Calculated properties

Ag2CaO12P4 [P4/nbm] (at 600 K) was studied in r²SCAN, where its lattice thermal conductivity equals 1.2 W m⁻¹ K⁻¹, its isotopically pure κph equals 1.2 W m⁻¹ K⁻¹, its κL at 100 nm grain size equals 1.1 W m⁻¹ K⁻¹, its thermal diffusivity α (lattice only) equals 0.42 mm²/s, its constant-volume heat capacity equals 2.81 MJ/(m³ K) and its heat-capacity-weighted relative anharmonic linewidth (% of phonon frequency) equals 6.2.
As7Ga8P [F-43m] (at 300 K) was studied in r²SCAN, where its lattice thermal conductivity equals 35 W m⁻¹ K⁻¹, its isotopically pure κph equals 35 W m⁻¹ K⁻¹, its κL at 100 nm grain size equals 12 W m⁻¹ K⁻¹, its thermal diffusivity α (lattice only) equals 20 mm²/s, its constant-volume heat capacity equals 1.71 MJ/(m³ K) and its heat-capacity-weighted relative anharmonic linewidth (% of phonon frequency) equals 0.53.
Mg14NiCoO16 [Pmmm] (at 300 K) was studied in r2SCAN+U, where its κL,a equals 34 W m⁻¹ K⁻¹, its lattice thermal conductivity along [010] equals 36 W m⁻¹ K⁻¹ and its lattice thermal conductivity κl in the c direction equals 30 W m⁻¹ K⁻¹.
Ba2MgS3 [Pnma] (at 300 K) was studied in r2SCAN+rVV10, where its lattice thermal conductivity equals 2.4 W m⁻¹ K⁻¹, its isotopically pure κph equals 2.4 W m⁻¹ K⁻¹, its κL at 100 nm grain size equals 1.7 W m⁻¹ K⁻¹, its thermal diffusivity α (lattice only) equals 1.7 mm²/s, its constant-volume heat capacity equals 1.41 MJ/(m³ K) and its heat-capacity-weighted relative anharmonic linewidth (% of phonon frequency) equals 1.8.
Al2Ge2O8Sr [P-3] (at 300 K) was studied in r²SCAN, where its κL,a equals 5.1 W m⁻¹ K⁻¹, its lattice thermal conductivity along [010] equals 5.1 W m⁻¹ K⁻¹ and its lattice thermal conductivity κl in the c direction equals 4.0 W m⁻¹ K⁻¹.
gold monosulfide [C2/m] (at 300 K) was studied in r2SCAN+rVV10, where its κL,a equals 2.7 W m⁻¹ K⁻¹, its lattice thermal conductivity along [010] equals 28 W m⁻¹ K⁻¹ and its lattice thermal conductivity κl in the c direction equals 10 W m⁻¹ K⁻¹.
BaFe(SO4)2 [P-1] (at 300 K) was studied in r2SCAN+U, where its lattice thermal conductivity equals 1.6 W m⁻¹ K⁻¹, its isotopically pure κph equals 1.6 W m⁻¹ K⁻¹, its κL at 100 nm grain size equals 1.4 W m⁻¹ K⁻¹, its thermal diffusivity α (lattice only) equals 0.81 mm²/s, its constant-volume heat capacity equals 2.03 MJ/(m³ K) and its heat-capacity-weighted relative anharmonic linewidth (% of phonon frequency) equals 4.1.
Within r²SCAN, Al4BaCaO8 [Imm2] (at 300 K) is found to have a lattice thermal conductivity of 4.3 W m⁻¹ K⁻¹, an isotopically pure κph of 4.3 W m⁻¹ K⁻¹, a κL at 100 nm grain size of 3.3 W m⁻¹ K⁻¹, a thermal diffusivity α (lattice only) of 2.0 mm²/s, a constant-volume heat capacity of 2.19 MJ/(m³ K) and a heat-capacity-weighted relative anharmonic linewidth (% of phonon frequency) of 1.6.